r²SCAN predicts that AcScWO6 in P-31c has a number of electrons in occupied 5d states per W atom of 3.0, a normalized first moment of the occupied W 5d projected density of states about the VBM of -4.03 eV, a number of electrons in occupied 2p states per O atom of 4.9 and a normalized first moment of the occupied O 2p projected density of states about the VBM of -1.95 eV.